Simulation summary

[perturbation theory (r²SCAN)] 6H-GaP in P63mc, temperature: 300, bands: hse06, carriers: holes, doping: 19: electronic dielectric constant supplied to AMSET = 9.3